## the gas-phase dissociation Mn(MeCp)(CO) → Mn(MeCp) + CO
CCSD(T)//ωB97X-D3(BJ) results
remark: not checked against measurements; spin-contaminated
bond dissociation energy at 0 K: 0.47 eV